We ran r2SCAN+U on orthorhombic MnNaO2 (for T = 300 K) and found that its lattice thermal conductivity within one 100 nm grain (a) is 18 W/(m K), its lattice thermal conductivity within one 100 nm grain (b) is 4.5 W/(m K) and its lattice thermal conductivity within one 100 nm grain (c) is 3.9 W/(m K).
When α-AlO2H (for T = 300 K) is calculated with r²SCAN, the lattice thermal conductivity within one 100 nm grain (a) is 14 W/(m K), the lattice thermal conductivity within one 100 nm grain (b) is 33 W/(m K) and the lattice thermal conductivity within one 100 nm grain (c) is 13 W/(m K).